| Crystal | Space group | Case | Method | Remark | Result |
|---|---|---|---|---|---|
| amorphous In-Ga oxide (In:Ga = 1:2) | - | In atom (bonded to 6 O; 2.72 Å from the defect) at interstitial H (charge -1; as a hydroxyl; nearest metals Ga at 2.5 Å, In at 2.6 Å, Ga at 2.7 Å, In at 2.7 Å and In at 3.5 Å) | r²SCAN | not checked against measurements; a learned potential made the glass; metals trap two of the electrons, and in HSE06 such forms are almost never as stable as charge +1; includes a lasting rearrangement of the glass; without the cell's charged background, about 0.2 eV higher per unit of positive charge; with the core hole its sign may differ | initial-state contribution to the In 1s binding energy shift from the average over In atoms in the defect-free film -0.37 eV; initial-state contribution to the In 1s binding energy shift, referenced to the same atom with no defect present 0.13 eV |
| free-standing (101) slab of tetragonal (P42/nmc) HfO2 with 8 cation layers | - | indices referred to a 3.6 × 3.6 × 5.2 Å cell, in-plane lattice parameters optimized, as-cut areas used, clean surfaces | one-shot HSE06 on r2SCAN+rVV10 orbitals and geometries | not checked against measurements | ΔE_bulk of the parent phase relative to the m-phase (P21/c) 155.5 meV per cation |
| NiAl | Pm-3m, No. 221 | freestanding 0.74 nm thick membrane with (111) surface orientation, made, 9 atomic planes, Al termination on each side, ordered H adsorption on the top surface at 7.1 atoms nm⁻², [10-1] transport at 300 K | PBEsol on rescaled r2SCAN geometries | not checked against measurements | G_ball/W 6.74 G₀/nm; Sharvin conductance per unit area 0.702 ×10¹⁵ S/m²; ballistic G/A as a fraction of the bulk value 0.681; conductivity normalised by its bulk value at the same constant τ 0.620; ballistic conductance ratio G/G_clean (same crystallographic direction) 0.695 |
| alpha-Ga2O3 | - | arsenic-on-oxygen substitution (As_{O}) | r²SCAN | - | shortest As–O separation, defect charge +1 1.92 Å; As displacement from the ideal lattice site, charge state +1 0.73 Å; shortest As–Ga separation, defect charge -1 2.18 Å; As displacement from the ideal lattice site, charge state -1 0.11 Å |
| an O vacancy in amorphous In-Ga-Zn oxide (In:Ga:Zn = 3:2:1) | - | 174-atom sample no. 8, Fermi level at the conduction band minimum, against ½O2 | HISS | a learned potential made the glass; not checked against measurements | ΔEf(min) + ΔEm(long-range) for charge state +2 4.60 eV |
| amorphous In-Ga oxide (In:Ga = 3:1) | - | Ga atom (bonded to 4 O; 3.77 Å from the defect) at an O vacancy holding one H (charge +1; as H on metal; the missing O was bonded to 2 In and 1 Ga; nearest metals Ga at 1.8 Å, In at 2.6 Å, In at 2.6 Å, Ga at 2.9 Å and In at 3.6 Å) | HSE06 on r2SCAN geometries | such values missed their lab check; a learned potential made the glass | ⁷¹Ga C_Q 12.5 MHz |
| bare Ru(0001) slab | - | reaction HfCp(NMe2)3 → Hf(C5H5)(NMe2)2* + NMe2* (HfCp(NMe2)3 = (cyclopentadienyl)tris(dimethylamido)hafnium) at a full inhibitor layer of CF3COOH (bound by CF3COOH → C2O2F3* + ½ H2; 6.3 per nm²), lateral cell area 1.57 nm², under 10 Pa of gas | transition-state theory on rev-vdW-DF2//r2SCAN+rVV10 | not checked against measurements; a surface atom is drawn up, over an unknown barrier; from a constrained structure, not a true saddle; its electronic state is in doubt; the adsorbed precursor is ionized, so this holds only at about one per cell; the top may be a constrained point on the way into the layer; with estimated vibrations | lg(k/s⁻¹) for the reaction starting from the adsorbed state, 250 °C -54.7 |
| bare W(110) slab | - | reaction [C4H10O3P]H* + Hf(NMe2)4 → [C4H10O3P]Hf(NMe2)3* + HNMe2 (Hf(NMe2)4 = tetrakis(dimethylamido)hafnium) at a full inhibitor layer of butylphosphonic acid (bound by BuPO3H2 → PC4H10O3* + ½ H2; 5.4 per nm²), less one molecule per cell,, 1.48 nm² surface unit cell | optB88-vdW//r2SCAN+rVV10 | not checked against measurements; a chelated product may be lower; a product has no bond to the surface, and might desorb; the reference layer relaxed to a lower form | energy change of reaction from isolated reactants to adsorbed products 0.30 eV |
| bare Co(0001) slab | - | reaction Hacac → acac* + H* (by O-H scission; Hacac = acetylacetone (enol)), lateral cell area 0.84 nm², under 10 Pa of gas | transition-state theory on rev-vdW-DF2//r2SCAN+rVV10 | this method missed its lab check on sticking probabilities; assumes that the H is carried off; with estimated vibrations | log10(r_net / s⁻¹) per site at 150 °C, competing reactions neglected 4.0; log10(r_net / s⁻¹) per site at 250 °C, competing reactions neglected 3.1; log10(r_net / s⁻¹) per site at 350 °C, competing reactions neglected 2.4; log10(r_net / s⁻¹) per site at 450 °C, competing reactions neglected 1.9 |
| gaseous Ni(OAc) | - | name: (acetato)nickel | ωB97M-V//ωB97X-D3(BJ) | - | Ni 3d contribution to the hole orbital after ionisation without geometry relaxation 85 %; Ni 4s contribution to the hole orbital after ionisation without geometry relaxation 13 %; r_rms (ionized orbital, vertical ionization) 0.9 Å |
| CH2OH* → CH2* + OH* on Si-terminated tetragonal MoSi2(112) | - | - | rev-vdW-DF2 | - | C–O distance in the transition state, breaking bond 1.86 Å; abs(ν_imag) at the TS, rigid slab 466 cm^-1; Q_ads^TS (Bader, net) -1.02 e; zero-point energy correction to the forward activation energy -0.06 eV |
| α-cristobalite SiO2(101) with 4.9 Q³ silanols/nm² | - | C atom (in C9H24N3Zr; bonded to 3 H and N; 3.9 Å above the adsorbate-free surface's top heavy atom; one of 2 alike) of the adsorbed product of the step O-H* + Zr(NEtMe)4 → O-Zr(NEtMe)3* + HNEtMe, 0.61 nm⁻² coverage | PBEsol ΔSCF on r2SCAN+rVV10 geometries | not checked against measurements; the product may have lower forms | C 1s binding energy minus that of C bonded to 3 H and N in gas-phase Zr(NEtMe)4 -0.05 eV |